Simulation summary

compound, space group, system, theory, remark, result
Pb₂FeSnO₆, P4/mmm, -, PBEsol, doubtful, "near-Fermi-level density of states (DOS, window half-width ≈ 0.2 eV) 0.102 states/eV per atom; degree of spin polarisation around EF -15.36 %"
Sr₂TiRuO₆, I4/m, (001) plane strained biaxially by -1.6%, AM05, -, "near-Fermi-level density of states (DOS, window half-width ≈ 0.2 eV) 0.339 states/eV per atom; degree of spin polarisation around EF -29.35 %; highest spin magnetic moment among all atomic sites 1.269 μ_B"
SrTiNi₂Zn, Amm2, (001) plane strained biaxially by +1%, r2SCAN, -, "near-Fermi-level density of states (DOS, window half-width ≈ 0.2 eV) 0.798 states/eV per atom; E_strain 0.700 meV atom⁻¹; average of the two in-plane principal stresses (tension taken as positive) 0.655 GPa"
TaRu₂, Fd-3m, -, PBE, -, "near-Fermi-level density of states (DOS, window half-width ≈ 0.2 eV) 1.240 states/eV per atom"